{"formula": "(100)-oriented HgGa2O4 surface", "sg": "Fd-3m", "xc": "DFT-r2SCAN", "ionization energy [eV]": 6.1}
{"formula": "(101)-oriented melilite-type Ba2ZnGe2O7 surface", "xc": "DFT-r2SCAN", "ionization energy [eV]": 5.5}